MACE-MPA-0 (machine-learned potential) gives SrLa2SnO6 (space group P21/c) a G_Hill of 39.43 GPa, a polycrystalline Young's modulus (Hill) of 101.3 GPa, a Poisson's ratio (Hill) of 0.285, a longitudinal acoustic velocity (polycrystalline average) of 4.694 km s⁻¹, a transverse wave speed cT in a polycrystalline solid of 2.573 km s⁻¹ and a Debye temperature from elastic constants of 337.7 K.

vdW-DF3-opt1 predicts that the (001) Sn3AsTe2 surface (space group C2/m, #12) (slab thickness = 19.7 Å) (remark: doubtful: it includes the strain energy of another functional's geometry) has a specific surface energy of 0.37 J/m².

SOGGA gives a (010) film of Tl2Se5 (about 12 Å thick) a valence band maximum below the vacuum level of 4.58 eV.

DFT-HSE06 gives the (001) surface of Hf2CrN3 (space group Immm) (9.2 Å film) a computed energy gap of 0.00 eV.

SevenNet-0 (machine-learned potential) gives neutral Va_Ga in AlGa2In3As6 (space group Pmm2, #25) (24 atoms per supercell, pure elements as reference) an E_form of 2.01 eV.

vdW-DF3-opt1 gives scandium(III) telluride (space group R-3, #148) a computed energy gap of 0.34 eV.

DFT-PBEsol predicts that a (11-20) film of ZnSnSbBi (about 9 Å thick, orientation given in the ordered crystal's axes, with arsenic in place of the outermost bismuth) has a mean nearest-neighbour distance of 2.614 Å, a thickness between the outermost atoms of 7.064 Å and a shortest interatomic distance between a substituted site and the remainder of the film of 2.435 Å.

optB86b-vdW predicts that the (0001) surface of Fe2Ga3 (space group P-3m1) (19.5 Å film) has a DOS near EF (about ±0.2 eV) of 0.655 states/eV per atom, a spin polarization P close to the Fermi level of -23.91 % and a largest local spin magnetic moment μ_spin of 2.269 μB.